DFT results

At the ωB97M-V//ωB97X-D3(BJ) level, the gas-phase dissociative electron attachment e⁻ + InH2(OEt) → InH(OEt)⁻ + H (remark: not checked against measurements) shows a 0 K thermochemical limit for the reaction of 1.11 eV. According to r²SCAN, an O atom (bonded to 3 In and 1 Ga at 2.00 to 2.46 Å) in amorphous phase of In-Ga-Zn-O with 2:2:1 cation stoichiometry (quenched, defect-free, sample ID 2) (remark: such values missed their lab check; a learned potential made the glass) has a NQCC C_Q for ¹⁷O of 3.02 MHz and an EFG asymmetry parameter η of 0.37. According to LDA, polar orthorhombic ZrO₂ (space group Pca2_1) with 3.12% of the cations replaced by Ga and 3.12% by Nb (cell and ions relaxed to zero stress, single Zr₃₀GaNbO₆₄ SQS cell) (remark: not checked against measurements) has an a-axis lattice parameter of 5.211 Å, a lattice parameter b of 5.004 Å and a c of 5.022 Å. At the r2SCAN+rVV10 level, wurtzite AlN co-doped with Mg (8.33% of cation sites) and Zr (8.33% of cation sites) ((0001) epitaxial film, +1% biaxial strain, alloy modeled by one Al₄₀Mg₄Zr₄N₄₈ SQS) shows a mean Z*⊥(Al), perpendicular to c of 2.57 e, a mean Born dynamical charge of Al along [0001] or [001] (c axis) of 2.74 e, a mean Z*⊥(Mg), perpendicular to c of 1.83 e, a mean Born dynamical charge of Mg along [0001] or [001] (c axis) of 2.08 e, a mean Z*⊥(Zr), perpendicular to c of 3.79 e and a mean Born dynamical charge of Zr along [0001] or [001] (c axis) of 4.25 e.